First-principles data

With r2SCAN + T-matrix and Boltzmann transport, we obtain for Er incorporated on the In sublattice in GaInZnO$_{4}$ (R3m) (RTA, T = 300 K, defect concentration 1×10²⁰ cm⁻³, charge state 0, ordered model) (remark: this method missed its lab check; the real, disordered material conducts heat much less well) a frequency up to which the spectral thermal conductivity integrates to 50% of κ$_{lat}$ of 1.6 THz and a phonon mean-free-path threshold below which 50% of heat conduction occurs of 190 nm. Calculations on Ni on Si's site in zinc-blende GeSi (F-43m) (ordered model, neutral, 1e20 defects/cm³, 300 K, relaxation-time approximation) with PBEsol (partly with r2SCAN force constants) + T-matrix and Boltzmann transport (remark: the same calculation in r2SCAN missed its lab check; rough, as its electronic state depends on the k-points; the real, disordered material conducts heat much less well; the force constants are rough; sensitive to a small gap between the defect's levels) yield a frequency up to which the spectral thermal conductivity integrates to 50% of κ$_{lat}$ of 2.7 THz and a phonon mean-free-path threshold below which 50% of heat conduction occurs of 67 nm. Calculations on Ge incorporated on the In sublattice in InAs (BTE-RTA, T = 300 K, q = +1, n$_{def}$ = 1e20 cm⁻³, carrier-phonon scattering not included) with PBEsol (partly with r2SCAN force constants) + T-matrix and Boltzmann transport (remark: the same calculation in r2SCAN missed its lab check on dopants that give free carriers; the defect's scattering is probably a little low; the host's gap nearly or wholly closes in this functional) yield a frequency up to which the spectral thermal conductivity integrates to 50% of κ$_{lat}$ of 0.94 THz and a phonon mean-free-path threshold below which 50% of heat conduction occurs of 340 nm. With PBEsol (partly with r2SCAN force constants) + T-matrix and Boltzmann transport, we obtain for Cd incorporated on the Si sublattice in 4H-SiC (P6$_{3}$mc) (4H, hex. Si site, net charge -2, 1E+20 defects/cc, 300 K, relaxation-time approx., excl. free-carrier scattering) (remark: the same calculation in r2SCAN missed its lab check on dopants that give free carriers; the defect's scattering is probably a little low; from a small supercell, whose images affect the defect strongly) a frequency up to which the spectral thermal conductivity integrates to 50% of κ$_{lat}$ of 2.6 THz and a phonon mean-free-path threshold below which 50% of heat conduction occurs of 570 nm. With HSE06 (partly with r2SCAN force constants) + T-matrix and Boltzmann transport, we obtain for a Cu interstitial defect in InP (BTE-RTA, T = 300 K, q = +1, n$_{def}$ = 1e20 cm⁻³, carrier-phonon scattering not included) (remark: the same calculation in r2SCAN missed its lab check on dopants that give free carriers; the defect's scattering is probably a little low; rough, as it relaxed to another structure than r2SCAN's; that move may be an artifact of one k-point) a frequency up to which the spectral thermal conductivity integrates to 50% of κ$_{lat}$ of 1.2 THz and a phonon mean-free-path threshold below which 50% of heat conduction occurs of 260 nm. Calculations on Cu on In's site in bixbyite In2O3 (Ia-3) (S6-symmetric In site, neutral, 2 unpaired electrons, 1e20 defects/cm³, 300 K, relaxation-time approximation) with r2SCAN + T-matrix and Boltzmann transport (remark: this method missed its lab check; leaves out scattering by the defect's spin or reorientation) yield a frequency up to which the spectral thermal conductivity integrates to 50% of κ$_{lat}$ of 1.5 THz and a phonon mean-free-path threshold below which 50% of heat conduction occurs of 120 nm. Calculations on La incorporated on the B sublattice in c-BN (defect charge q = 0, n$_{def}$ = 1 × 10^20 cm^-3, T = 300 K, RTA solution) with PBEsol (partly with r2SCAN force constants) + T-matrix and Boltzmann transport (remark: the same calculation in r2SCAN missed its lab check; from a small supercell, whose images affect the defect strongly) yield a frequency up to which the spectral thermal conductivity integrates to 50% of κ$_{lat}$ of 12 THz and a phonon mean-free-path threshold below which 50% of heat conduction occurs of 76 nm. With r2SCAN + T-matrix and Boltzmann transport, we obtain for Na incorporated on the Ga sublattice in corundum-type Ga$_{2}$O$_{3}$ (BTE-RTA, T = 300 K, q = -2, n$_{def}$ = 1e20 cm⁻³, carrier-phonon scattering not included) (remark: this method missed its lab check on dopants that give free carriers; the defect's scattering is probably a little low) a frequency up to which the spectral thermal conductivity integrates to 50% of κ$_{lat}$ of 2.5 THz and a phonon mean-free-path threshold below which 50% of heat conduction occurs of 68 nm. With HSE06 (partly with r2SCAN force constants) + T-matrix and Boltzmann transport, we obtain for K incorporated on the Al sublattice in AlN (BTE-RTA, T = 300 K, q = -2, n$_{def}$ = 1e20 cm⁻³, carrier-phonon scattering not included) (remark: the same calculation in r2SCAN missed its lab check on dopants that give free carriers; the defect's scattering is probably a little low) a frequency up to which the spectral thermal conductivity integrates to 50% of κ$_{lat}$ of 3.3 THz and a phonon mean-free-path threshold below which 50% of heat conduction occurs of 130 nm. Calculations on Mg incorporated on the Al sublattice in AlSb (BTE-RTA, T = 300 K, q = -1, n$_{def}$ = 1e20 cm⁻³, carrier-phonon scattering not included) with r2SCAN + T-matrix and Boltzmann transport (remark: this method missed its lab check on dopants that give free carriers; the defect's scattering is probably a little low) yield a frequency up to which the spectral thermal conductivity integrates to 50% of κ$_{lat}$ of 1.4 THz and a phonon mean-free-path threshold below which 50% of heat conduction occurs of 260 nm. With PBEsol (partly with r2SCAN force constants) + T-matrix and Boltzmann transport, we obtain for N on Si's site in diamond cubic Si (Fd-3m) (neutral, 1 unpaired electron, N relaxed off the site, 1e20 defects/cm³, 300 K, relaxation-time approximation) (remark: the same calculation in r2SCAN missed its lab check; leaves out scattering by the defect's spin or reorientation; from a small supercell, whose images affect the defect strongly; sensitive to a small gap between the defect's levels) a frequency up to which the spectral thermal conductivity integrates to 50% of κ$_{lat}$ of 1.4 THz and a phonon mean-free-path threshold below which 50% of heat conduction occurs of 1600 nm. Calculations on Ga incorporated on the Al sublattice in zinc-blende AlP (F-43m) (defect charge q = 0, n$_{def}$ = 1 × 10^20 cm^-3, T = 300 K, RTA solution) with r2SCAN + T-matrix and Boltzmann transport (remark: this method missed its lab check) yield a frequency up to which the spectral thermal conductivity integrates to 50% of κ$_{lat}$ of 2.6 THz and a phonon mean-free-path threshold below which 50% of heat conduction occurs of 130 nm. With PBEsol (partly with r2SCAN force constants) + T-matrix and Boltzmann transport, we obtain for Br on As's site in zinc-blende GaAs (F-43m) (charge +2, no free-carrier scattering, 1e20 defects/cm³, 300 K, relaxation-time approximation) (remark: the same calculation in r2SCAN missed its lab check on dopants that give free carriers; the defect's scattering is probably a little low) a frequency up to which the spectral thermal conductivity integrates to 50% of κ$_{lat}$ of 1.2 THz and a phonon mean-free-path threshold below which 50% of heat conduction occurs of 220 nm. Calculations on Cu on B's site in cubic BAs (F-43m) (charge -2, no free-carrier scattering, 1e20 defects/cm³, 300 K, relaxation-time approximation) with PBEsol (partly with r2SCAN force constants) + T-matrix and Boltzmann transport (remark: the same calculation in r2SCAN missed its lab check on dopants that give free carriers) yield a frequency up to which the spectral thermal conductivity integrates to 50% of κ$_{lat}$ of 3.2 THz and a phonon mean-free-path threshold below which 50% of heat conduction occurs of 200 nm. Calculations on Mn incorporated on the Mg sublattice in MgO (defect density 1e20 cm-3, +2 charge state, 3 unpaired spins, 300 K, BTE-RTA, electron-phonon scattering not included) with PBEsol (partly with r2SCAN force constants) + T-matrix and Boltzmann transport (remark: the same calculation in r2SCAN missed its lab check on dopants that give free carriers; the defect's scattering is probably a little low; leaves out scattering by the defect's spin or reorientation) yield a frequency up to which the spectral thermal conductivity integrates to 50% of κ$_{lat}$ of 5.7 THz and a phonon mean-free-path threshold below which 50% of heat conduction occurs of 33 nm. With r2SCAN + T-matrix and Boltzmann transport, we obtain for C incorporated on the P sublattice in c-BP (BTE-RTA, T = 300 K, q = -1, n$_{def}$ = 1e20 cm⁻³, carrier-phonon scattering not included) (remark: this method missed its lab check on dopants that give free carriers) a frequency up to which the spectral thermal conductivity integrates to 50% of κ$_{lat}$ of 4.8 THz and a phonon mean-free-path threshold below which 50% of heat conduction occurs of 720 nm. Calculations on N incorporated on the P sublattice in GaP (defect charge q = 0, n$_{def}$ = 1 × 10^20 cm^-3, T = 300 K, RTA solution) with HSE06 (partly with r2SCAN force constants) + T-matrix and Boltzmann transport (remark: the same calculation in r2SCAN missed its lab check) yield a frequency up to which the spectral thermal conductivity integrates to 50% of κ$_{lat}$ of 1.9 THz and a phonon mean-free-path threshold below which 50% of heat conduction occurs of 820 nm. With PBEsol (partly with r2SCAN force constants) + T-matrix and Boltzmann transport, we obtain for As incorporated on the N sublattice in GaN (charge state +1, 1 unpaired electron, free-carrier scattering neglected, defect concentration 1 × 10²⁰ cm⁻³, T = 300 K, RTA) (remark: the same calculation in r2SCAN missed its lab check on dopants that give free carriers; the defect's scattering is probably a little low; leaves out scattering by the defect's spin or reorientation; rough, as its electronic state depends on the k-points; sensitive to a small gap between the defect's levels) a frequency up to which the spectral thermal conductivity integrates to 50% of κ$_{lat}$ of 2.0 THz and a phonon mean-free-path threshold below which 50% of heat conduction occurs of 650 nm. Calculations on a W interstitial defect in cubic diamond (C) (defect charge q = 0, n$_{def}$ = 1 × 10^20 cm^-3, T = 300 K, RTA solution) with HSE06 (partly with r2SCAN force constants) + T-matrix and Boltzmann transport (remark: the same calculation in r2SCAN missed its lab check; from a small supercell, whose images affect the defect strongly) yield a frequency up to which the spectral thermal conductivity integrates to 50% of κ$_{lat}$ of 12 THz and a phonon mean-free-path threshold below which 50% of heat conduction occurs of 120 nm. Calculations on interstitial Al in diamond-cubic Ge (Fd-3m) (charge +1, no free-carrier scattering, 1e20 defects/cm³, 300 K, relaxation-time approximation) with r2SCAN + T-matrix and Boltzmann transport (remark: this method missed its lab check on dopants that give free carriers) yield a frequency up to which the spectral thermal conductivity integrates to 50% of κ$_{lat}$ of 1.1 THz and a phonon mean-free-path threshold below which 50% of heat conduction occurs of 870 nm. With HSE06 (partly with r2SCAN force constants) + T-matrix and Boltzmann transport, we obtain for a B interstitial defect in AlAs (BTE-RTA, T = 300 K, q = +1, n$_{def}$ = 1e20 cm⁻³, carrier-phonon scattering not included) (remark: the same calculation in r2SCAN missed its lab check on dopants that give free carriers; the defect's scattering is probably a little low; from a small supercell, whose images affect the defect strongly) a frequency up to which the spectral thermal conductivity integrates to 50% of κ$_{lat}$ of 2.4 THz and a phonon mean-free-path threshold below which 50% of heat conduction occurs of 120 nm. With r2SCAN + T-matrix and Boltzmann transport, we obtain for F on O's site in monoclinic HfO2 (P21/c) (threefold O site, charge -1, no free-carrier scattering, 1e20 defects/cm³, 300 K, relaxation-time approximation) (remark: this method missed its lab check on dopants that give free carriers; the defect's scattering is probably a little low; the change in the bonds probably reaches beyond the atoms calculated; the host's anharmonic force constants fit less well than usual; sensitive to a small gap between the defect's levels) a frequency up to which the spectral thermal conductivity integrates to 50% of κ$_{lat}$ of 2.1 THz and a phonon mean-free-path threshold below which 50% of heat conduction occurs of 42 nm. With HSE06 (partly with r2SCAN force constants) + T-matrix and Boltzmann transport, we obtain for In on Al's site in alpha-Al2O3 (R-3c) (charge -2, In relaxed off the site, no free-carrier scattering, 1e20 defects/cm³, 300 K, relaxation-time approximation) (remark: the same calculation in r2SCAN missed its lab check on dopants that give free carriers; the defect's scattering is probably a little low; may not be converged in the phonon mesh) a frequency up to which the spectral thermal conductivity integrates to 50% of κ$_{lat}$ of 4.7 THz and a phonon mean-free-path threshold below which 50% of heat conduction occurs of 35 nm.